Simulation summary

* clean Mo(110), reaction MoO2Cl2 → MoO2Cl* + Cl* at a full inhibitor layer of iodoethane (bound by EtI → C2H5* + I*; 2.6 per nm²), less one molecule per cell,, 1.54 nm² of surface per supercell: rev-vdW-DF2//r2SCAN+rVV10 (remark: not checked against measurements; the inhibitors move aside, over an unknown barrier) ΔE, separated reactants → adsorbed products -4.48 eV
* Si(100)-(2×1), with one H on each dimer atom, carrying the product of Si-H* + Ru(cymene)(chd) → Si-Ru(cymene)(chd·H)*, reaction Ru(cymene)(chd·H)* + H2 → Ru(chd·H)(H2)* + cymene (with further changes of bonds), 1.18 nm² of surface per supercell: rev-vdW-DF2//r2SCAN+rVV10 (remark: not checked against measurements; other bonds change too; the precursor's own reaction is doubtful) ΔE, separated reactants → separated products 0.18 eV
* disordered RuO2 layer on Ru(0001), with 3.8 OH per nm² (a model of ruthenium's native oxide), reaction C5H7O2* + H2O → Hacac + OH* at a full inhibitor layer of acetylacetone (enol) (bound by Hacac + OH* → C5H7O2* + H2O; 2.5 per nm²), 1.57 nm² of surface per supercell: RPBE//r2SCAN+rVV10 (remark: r2SCAN+rVV10 missed its lab check on layers' densities and losses; its electronic state is in doubt; one patch of a glass that a learned potential made) ΔE, separated reactants → separated products -0.52 eV, net reaction energy with reactants and products at infinite separation and the surface annealed -0.75 eV
* amorphous HfO2 with 6.7 F per nm², reaction [C4H9S]* + MoO2Cl2 → Cl* + [C4H9S]MoO2Cl at a full inhibitor layer of butanethiol (bound by BuSH + F* → C4H9S* + HF; 4.2 per nm²), less one molecule per cell,, 1.19 nm² cell: rev-vdW-DF2//r2SCAN+rVV10 (remark: not checked against measurements; one patch of a glass that a learned potential made; other bonds change too; the slab has a lower form) ΔE, separated reactants → adsorbed products -0.65 eV, ΔE, separated reactants → separated products 0.27 eV
* clean Cu(111), reaction HfCp(NMe2)3 → C11H22HfN3* + H* (by C-H scission; HfCp(NMe2)3 = (cyclopentadienyl)tris(dimethylamido)hafnium) at a full inhibitor layer of (dimethylamino)dimethyl(octyl)silane (bound by SiMe2(nOct)(NMe2) → SiC12H28N* + ½ H2; 1.3 per nm²), 1.48 nm² of surface per supercell: r2SCAN+rVV10 (remark: not checked against measurements; a product has no bond to the surface, and might desorb; the inhibitors move aside, over an unknown barrier) ΔE, separated reactants → adsorbed products 0.43 eV
* amorphous SiO2 with 4.1 OH per nm², reaction O-[C3H9Si]* + Co(iPr-amd)2 → O-Co(iPr-amd)* + [C3H9Si]iPr-amd (Co(iPr-amd)2 = bis(N,N'-diisopropylacetamidinato)cobalt) at a full inhibitor layer of (dimethylamino)trimethylsilane (bound by SiMe3(NMe2) + H* → SiC3H9* + C2H7N; 2.8 per nm²), 1.45 nm² cell: rev-vdW-DF2//r2SCAN+rVV10 (remark: not checked against measurements; one patch of a glass that a learned potential made; the slab has a lower form) ΔE, separated reactants → adsorbed products 1.94 eV
* amorphous Al2O3 with 7.2 OH per nm², reaction O-[C4H11Si]* + MoO2Cl2 → O-MoOCl2(O[C4H11Si])* at a full inhibitor layer of butylsilane (bound by SiH3(nBu) + H* → SiC4H11* + H2; 2.7 per nm²), less one molecule per cell,, 1.11 nm² cell: HSE06-D3(BJ)//r2SCAN+rVV10 (remark: not checked against measurements; one patch of a glass that a learned potential made; the slab has a lower form) ΔE, separated reactants → adsorbed products -1.30 eV
* clean TiN(100), reaction MoCl5 → MoCl5* (between the inhibitors) at a full inhibitor layer of 1,2-ethanedithiol (bound by ethanedithiol → C2H5S2* + ½ H2; 3.4 per nm²), 1.78 nm² of surface per supercell: optB88-vdW//r2SCAN+rVV10 (remark: not checked against measurements; other bonds change too; the inhibitors move aside, over an unknown barrier; the reference layer relaxed to a lower form) ΔE, separated reactants → adsorbed products -2.44 eV
* amorphous Si3N4 with 4.3 NH2 and 4.3 NH per nm², carrying the product of N-H* + MoCp2H2 → N-MoH2(C5H5)* + CpH, reaction MoH2(C5H5)* + H2 → MoH3* + CpH, 1.16 nm² of surface per supercell: optB88-vdW//r2SCAN+rVV10 (remark: not checked against measurements; its edge-sharing tetrahedra may be unusually reactive; one patch of a glass that a learned potential made; the slab has a lower form) ΔE, separated reactants → adsorbed products 0.36 eV, ΔE, separated reactants → separated products 2.65 eV, net reaction energy with reactants and products at infinite separation and the surface annealed 2.40 eV, product desorption energy 2.29 eV
* amorphous TiO2 with 4.1 OH per nm², carrying the product of O-H* + Ru(chd)(CO)3 → O-Ru(CO)3(chd·H)*, reaction Ru(CO)3(chd·H)* + H2 → Ru(CO)2(chd·H)(H2)* + CO, 1.46 nm² cell: optB88-vdW//r2SCAN+rVV10 (remark: not checked against measurements; one patch of a glass that a learned potential made) ΔE, separated reactants → adsorbed products 0.88 eV, ΔE, separated reactants → separated products 1.07 eV, product desorption energy 0.20 eV
* clean Co(0001), reaction CCTBA → Co2(CO)5(C6H10)* + CO* (CCTBA = dicobalt hexacarbonyl tert-butylacetylene), 1.47 nm² of surface per supercell: r2SCAN+rVV10 (remark: not checked against measurements) ΔE, separated reactants → adsorbed products -4.27 eV
* amorphous MoO3 with 4.1 OH·nm⁻² representing the native oxide on molybdenum, following the surface reaction O-H* + MoOF4 → O-MoOF3* + HF, reaction MoOF3* + H2 → MoHOF2* + HF, 1.46 nm² of surface per supercell: optB88-vdW//r2SCAN+rVV10 (remark: not checked against measurements; one patch of a glass that a learned potential made; the precursor's own reaction is doubtful) ΔE, separated reactants → separated products 1.19 eV
* H-covered Ru(0001) (1 ML, fcc sites), reaction Ru(tmm)(CO)3 → C7H5O3Ru* + H* (by C-H scission; Ru(tmm)(CO)3 = tricarbonyl(trimethylenemethane)ruthenium), 1.01 nm² of surface per supercell: r2SCAN+rVV10 (remark: not checked against measurements) ΔE, separated reactants → adsorbed products 1.18 eV
* bare β-Mo2N(001), reaction SiMe3(NMe2) → C5H14NSi* + H* (by C-H scission, on the surface's metal atoms; SiMe3(NMe2) = (dimethylamino)trimethylsilane), 1.44 nm² cell: RPBE//r2SCAN+rVV10 (remark: not checked against measurements; its electronic state is in doubt; r2SCAN+rVV10's magnetism here may be an artefact; the slab has a lower form) ΔE, separated reactants → adsorbed products 0.23 eV
* clean W(110), reaction [C4H10O3Si]H* + HfCp(NMe2)3 → [C4H10O3Si]Hf(C5H5)(NMe2)2* + HNMe2 (HfCp(NMe2)3 = (cyclopentadienyl)tris(dimethylamido)hafnium) at a full inhibitor layer of butyltrihydroxysilane (bound by Si(nBu)(OH)3 → SiC4H11O3* + ½ H2; 5.4 per nm²), less one molecule per cell,, 1.48 nm² of surface per supercell: r2SCAN+rVV10 (remark: not checked against measurements; a product has no bond to the surface, and might desorb; the reference layer relaxed to a lower form) ΔE, separated reactants → adsorbed products 0.28 eV
* bare Rh(111), reaction Hf(NMe2)4 → C8H23HfN4* + H* (by C-H scission; Hf(NMe2)4 = tetrakis(dimethylamido)hafnium) at a full inhibitor layer of aniline (bound by aniline → C6H6N* + ½ H2; 3.0 per nm²), 0.99 nm² cell: rev-vdW-DF2//r2SCAN+rVV10 (remark: not checked against measurements; a product has no bond to the surface, and might desorb; its electronic state is in doubt; r2SCAN+rVV10's magnetism here may be an artefact) ΔE, separated reactants → adsorbed products -0.07 eV
* La2O3(0001) (hexagonal, hydroxylated, 10.0 OH/nm²), reaction MoCl5 → MoCl4* + Cl* at a full inhibitor layer of aniline (bound by aniline + OH* → C6H6N* + H2O; 3.3 per nm²), 1.20 nm² of surface per supercell: r2SCAN+rVV10 (remark: not checked against measurements; a surface atom is drawn up, over an unknown barrier; other bonds change too; the inhibitors move aside, over an unknown barrier; the slab has a lower form; the surface has many forms, and lower ones may exist) ΔE, separated reactants → adsorbed products -0.85 eV
* Si0.5Ge0.5(100)-(2×1), with one Cl on each dimer atom, reaction SiCl4 → SiCl3* + Cl* (opening one of the surface's Si-Ge bonds), 1.22 nm² cell: HSE06-D3(BJ)//r2SCAN+rVV10 (remark: not checked against measurements; one random arrangement of the alloy) ΔE, separated reactants → adsorbed products 1.19 eV
* distorted cubic TaN(100), bare, reaction HfCp(OMe)3 → Hf(C5H5)(OMe)2* + OMe* (HfCp(OMe)3 = (cyclopentadienyl)trimethoxohafnium), 1.54 nm² of surface per supercell: rev-vdW-DF2//r2SCAN+rVV10 (remark: not checked against measurements; a structure isn't fully relaxed; its electronic state is in doubt; the ideal slab's distortion is peculiar to this cell) ΔEr for forming the adsorbed products from the non-interacting reactants, with the surface annealed -2.91 eV